Calculated properties

Crystal	Symmetry	Case	Theory	Remark	Energy of substitution [eV]
ZrO2	Pca21	F substituting for O (3-fold site), 1 in 16	r2SCAN	-	1.3
GeBi2Sb2Te7	P3m1	In dopant on a Sb site (site 1 of 2), 1 in 6	LDA	doubtful: it includes the strain energy of another functional's geometry	-0.2
Ga4PN3	P-43m	Se dopant on a P site, 1 in 4	r2SCAN	doubtful: it includes the strain energy of another functional's geometry	0.0
WMoS2Se2	P3m1	Te substituting for S (next to 3 Mo), 1 in 8	PET-OMat-S+D3(BJ) (machine-learned potential)	-	1.1
Li2Mg3As2Se	P4/mmm	I dopant on a Se site, 1 in 4	PBEsol	-	1.0
Sn7Si	P-43m	C substituting for Si, 1 in 4	PBEsol	-	2.7
TaNbCo6	P4/mmm	Ti substituting for Ta, 1 in 4	MACE-MPA-0 (machine-learned potential)	-	-0.1
alpha-Si3N4	P31c	C dopant on a N site (site 4 of 4), 1 in 16	PBE	doubtful: it includes the strain energy of another functional's geometry	3.7
B2S2Te	I41md	As dopant on a S site, 1 in 12	PBE	doubtful	1.3
YScPt2Bi2	P-4m2	Se substituting for Bi (site 2 of 2), 1 in 8	r²SCAN+rVV10	doubtful	0.4
Mg2GeSiN4	Pc	S substituting for N (site 1 of 4), 1 in 16	r2SCAN	doubtful: it includes the strain energy of another functional's geometry	3.3
K2NbBiO6	Fm-3m	Ta dopant on a Nb site, 1 in 4	r2SCAN	doubtful: it includes the strain energy of another functional's geometry	-1.2
SnMoSe4	P-6m2	In dopant on a Sn site, 1 in 4	MACE-MPA-0 (machine-learned potential)	doubtful: it includes the strain energy of another functional's geometry	0.0
GeSi9C2	Pm	P dopant on a Si site (site 3 of 9), 1 in 18	PET-OMat-S (machine-learned potential)	-	0.7
chalcopyrite AgInSe2	I-42d	Mg substituting for Ag, 1 in 8	PBE	-	-1.4
InGaSe2	P63mc	Hg dopant on a Ga site, under -1.5% of biaxial strain in the (0001) plane, 1 in 8	optB88-vdW	doubtful: it includes the strain energy of another functional's geometry	1.5
TaMoS3Te	P3m1	vanadium dopant on a Ta site, 1 in 4	PBE+D3(BJ)	-	0.7
YNbSi4	C2	Sc dopant on a Nb site, 1 in 5	PET-MAD-S 1.6 (machine-learned potential)	-	-0.4
NbSiC2	R3m	P dopant on a C site (next to 3 Nb and 1 Si), 1 in 14	LDA	doubtful: it includes the strain energy of another functional's geometry	0.1
SnSiO4	Cmmm	Ga dopant on a Sn site, 1 in 4	PET-OMAD-S (machine-learned potential)	-	0.6
BiSbS2I2	Pmc21	Ge dopant on a Bi site, 1 in 4	PET-OMat-S+D3(BJ) (machine-learned potential)	-	0.6
6R-TaS2	R3m	Se dopant on a S site (site 4 of 4), 1 in 16	optB88-vdW	doubtful: it includes the strain energy of another functional's geometry	0.7
Pb6S3SeTe2	P2/m	In dopant on a Pb site (next to 4 S and 2 Te), 1 in 12	MACE-MPA-0 (machine-learned potential)	-	0.4
Cd4Se3Te	P3m1	Al dopant on a Cd site (site 2 of 4), 1 in 16	PET-OMat-S (machine-learned potential)	-	-0.1